Calculated properties

Compound, System, Method, Remark, Result
OH-terminated amorphous SiO₂ (4.1 OH nm⁻²), "O atom (in C12H28HfO4; bonded to C and Hf, and to Si of the surface) of reacted Hf(OiPr)4 (split into C9H21HfO3 (on O) and C3H7O (on Si)), 0.34 nm⁻² coverage", PBEsol ΔSCF on r2SCAN+rVV10 geometries, "not checked against measurements; one small patch, and a learned potential made the glass; the surface is metastable, as it has a lower form; other products may be lower", core-level O 1s binding-energy shift (relative to O bonded to C and Hf in gaseous Hf(OiPr)4) 1.58 eV
monoclinic hafnium oxide, "pair made of a Sc-on-Hf substitution and a Ta-on-Hf substitution, ground-state configuration in each charge state", hybrid DFT (HSE06), the supercell may bias an open shell's anisotropy; not checked against measurements, transition level above the valence band top at a hydrostatic volume change of -1.5% (0/-1) 4.861 eV; transition level above the valence band top at a hydrostatic volume change of +1.5% (0/-1) 4.755 eV; transition level above the valence band top at -2% biaxial strain in the (001) plane (0/-1) 4.949 eV; transition level above the valence band top at +2% biaxial strain in the (001) plane (0/-1) 4.686 eV; transition level above the valence band top at -1% strain under uniaxial stress along [100] (0/-1) 4.853 eV; transition level above the valence band top at +1% strain under uniaxial stress along [100] (0/-1) 4.741 eV